[r2SCAN meta-GGA] CaPu(BO3)2 in R-3, no. 148: electron mass (in the ab plane) = 45 m_e
[r2SCAN meta-GGA] Rb2Ni3Se4 in Fddd, no. 70: electron mass (along b) = 0.99 m_e, electron mass (along c) = 1.2 m_e, electron mass (along a) = 1.6 m_e
[r2SCAN meta-GGA] BeAl2SiN4 in I-42m, no. 121: electron mass (in the ab plane) = 0.33 m_e, electron mass (along c) = 0.54 m_e
[r2SCAN meta-GGA] ZrS2 in P21/m: electron mass (at 4° from c) = 0.22 m_e, electron mass (at 4° from the normal to the bc plane) = 1.4 m_e, electron mass (along b) = 1.5 m_e
[r2SCAN meta-GGA] Na2HoErS4 in P2/m, no. 10: electron mass (at 3° from the normal to the ab plane) = 0.74 m_e, electron mass (across that direction) = 0.49 m_e
[r2SCAN meta-GGA] Ac2AuIrO8 in P-1, no. 2: electron mass (at 3° from [1−10]) = 1.3 m_e, electron mass (at 8° from [110]) = 1.6 m_e, electron mass (normal to the ab plane) = 25 m_e
[r2SCAN+U] NaCo2As3O10 in P-1, no. 2: electron mass (at 13° from the normal to the bc plane) = 0.42 m_e, electron mass (across that direction) = 0.45 m_e
[r2SCAN meta-GGA] titanium niobate in Cm, no. 8: electron mass (along b) = 0.56 m_e, electron mass (at 8° from c) = 1.8 m_e, electron mass (at 8° from the normal to the bc plane) = 4.4 m_e
[r2SCAN+U+rVV10] Cs3Ti2Cl9 in P63/mmc, no. 194: electron mass (in the ab plane) = 40 m_e
[r2SCAN+rVV10] Gd4CoCl5 in C2/m, no. 12: electron mass (along b) = 0.99 m_e, electron mass (at 21° from [101]) = 7.4 m_e, electron mass (at 20° from [10−1]) = 14 m_e
[r2SCAN+rVV10] C12H18NiO4 in P-1, no. 2: electron mass (at 23° from [111]) = 18 m_e, electron mass (at 14° from b) = 26 m_e
[r2SCAN meta-GGA] Na2HfSi2O7 in P-1: electron mass (at 13° from [111]) = 0.48 m_e, electron mass (at 18° from [1−11]) = 0.51 m_e, electron mass (at 21° from [10−1]) = 0.55 m_e
[r2SCAN meta-GGA] SnB2O3F2 in P31m, no. 157: electron mass (in the ab plane) = 1.3 m_e, electron mass (along c) = 1.1 m_e
[r2SCAN+U] CsBaUO4 in I4mm, no. 107: electron mass (in the ab plane) = 2.1 m_e, electron mass (along c) = 7.7 m_e
[r2SCAN meta-GGA] Tl2Zr3OF12 in R-3m, no. 166: electron mass (in the ab plane) = 24 m_e
[r2SCAN meta-GGA] K5NbO4Cl2 in Amm2: electron mass (along a) = 0.59 m_e, electron mass (along c) = 0.60 m_e, electron mass (along b) = 0.61 m_e